Simulation summary

At the DFT (PBEsol) level, the ReSrBa2O6 (010) surface in C2/m, monoclinic (slab thickness = 6.0 Å) (remark: doubtful: the average over energy may be far from the value at the Fermi level itself, and can even change the other way) shows an average DOS within approximately ±0.2 eV of the Fermi level of 0.530 states/eV per atom.

At the MACE-MPA-0 (machine-learned potential) level, the Ga2Mo2Ti (100) surface in P4/mbm, tetragonal (slab thickness = 6.7 Å) shows a surface energy per unit area of 2.36 J m-2.

According to MVS, the Ni2Cr (001) surface in I4/mmm, tetragonal (slab thickness = 16.0 Å) has a vacuum work function of 4.49 eV.

According to DFT (r2SCAN), a manganese dopant on a titanium site in RhTiAs in Pnma, orthorhombic (substituted fraction x = 1/8) has an average DOS within approximately ±0.4 eV of the Fermi level of 0.489 states/eV per atom, a spin polarization around the Fermi energy of 9.38 %, a total spin magnetic moment of the cell of 3.431 Bohr magnetons and a maximum atom-resolved spin moment of 4.035 Bohr magnetons.

According to DFT (PBEsol), Al3In2As5 in Cm, monoclinic has a bulk elastic modulus of 65 GPa.

According to DFT (PBEsol), the Ga2AuPt (110) surface in Pmc21, orthorhombic (slab thickness = 9.3 Å) has a surface energy per unit area of 1.13 J m-2.

According to DFT (PBEsol), ZnRh4Sc3 in R-3m, rhombohedral has an elastic constant C33 of 255.5 GPa, an elastic constant C44 of 64.06 GPa, a ν_H of 0.321, a longitudinal wave speed c_L in a polycrystal of 5.481 km/s, a polycrystalline transverse sound velocity of 2.815 km/s and a θ_D from elastic constants of 378.1 K.

At the PBEsol+U level, a magnesium dopant on a molybdenum site in scheelite-type MoBaO4 (substituted fraction x = 1/4) (remark: doubtful: the result may owe much to the strain of another method's geometry) shows a total spin magnetic moment of the cell of 2 Bohr magnetons and a maximum atom-resolved spin moment of 0.426 Bohr magnetons.

According to HISS, the Fe2Sb3 (10-11) surface in R-3c, rhombohedral (slab thickness = 5.2 Å) (remark: doubtful: it includes the strain energy of another functional's geometry) has a surface energy per unit area of -0.09 J m-2.

According to AM05, a neutral Sc-on-In antisite in ScZr9In2 in P4/mmm (24-atom cell) has an average DOS within approximately ±0.4 eV of the Fermi level of 1.236 states/eV per atom.

At the DFT (r2SCAN) level, a copper dopant on a palladium site in PdPbF4 in I4/mcm, tetragonal (substituted fraction x = 1/4) shows a unit-cell parameter a of 5.862 Å, a cell parameter along the c axis of 10.76 Å, an average bond length at the dopant site (4 nearest neighbors) of 1.901 Å and a ΔV/V (per-atom volumes) of -1.417 %.

At the DFT (r2SCAN) level, the (100) surface of Ca2CuFeO3Se in P4/nmm (5.7 Å film) (remark: doubtful) shows a spin polarization around the Fermi energy of -65.23 %.

According to hybrid DFT (HSE06), Au2CuSn4 in C2/m has an average DOS within approximately ±0.4 eV of the Fermi level of 0.325 states/eV per atom.

At the WC level, TiAl2 in Pmmn shows an average DOS within approximately ±0.2 eV of the Fermi level of 0.720 states/eV per atom.

At the GAM level, a lead dopant on an indium site in GaInCo2Ir2Hf2 in P-4m2, tetragonal (substituted fraction x = 1/4) shows an average DOS within approximately ±0.4 eV of the Fermi level of 0.416 states/eV per atom, a spin polarization around the Fermi energy of 40.23 %, a total spin magnetic moment of the cell of 9.085 Bohr magnetons and a maximum atom-resolved spin moment of 1.190 Bohr magnetons.

At the DFT (PBEsol) level, Ag2CaSrO4 in P-1, triclinic shows a ΔE_f of -1.61 eV atom⁻¹.